{"formula": "Ti₂CoAl", "sg": "I4/mmm", "xc": "EAM (force field)", "remark": "doubtful: it relaxed to a cell whose proportions differ from the given one's by over 8%", "lowest zone-centre optic mode frequency (negative when imaginary) [cm⁻¹]": 127.3}
{"formula": "C₅H₅Br₂N", "sg": "Pca2₁", "case": "P = 3 GPa", "xc": "rVV10", "lowest zone-centre optic mode frequency (negative when imaginary) [cm⁻¹]": 18.07}
{"formula": "SrO₆Br₂", "sg": "C2/c", "xc": "GGA-PBEsol", "lowest zone-centre optic mode frequency (negative when imaginary) [cm⁻¹]": 62.77, "mean electronic dielectric constant ε∞": 3.208, "long-wavelength index of refraction (isotropic average)": 1.791}
{"formula": "Hf₄VC₂N₃", "sg": "I4mm", "xc": "SevenNet-l3i5 (machine-learned potential)", "lowest zone-centre optic mode frequency (negative when imaginary) [cm⁻¹]": 61.37}
{"formula": "C₁₀H₆As₄Te₄", "sg": "Fmmm", "xc": "rVV10", "lowest zone-centre optic mode frequency (negative when imaginary) [cm⁻¹]": -90.42}
{"formula": "MgHg₂Se₃", "sg": "Cc", "xc": "GGA-PBEsol", "lowest zone-centre optic mode frequency (negative when imaginary) [cm⁻¹]": 19.76}
{"formula": "NaNbTe₂", "sg": "P6̄m2", "xc": "HISS+SOC", "lowest zone-centre optic mode frequency (negative when imaginary) [cm⁻¹]": 108.4}
{"formula": "ZrCo₇", "sg": "P6̄m2", "xc": "EAM (force field)", "lowest zone-centre optic mode frequency (negative when imaginary) [cm⁻¹]": 94.72}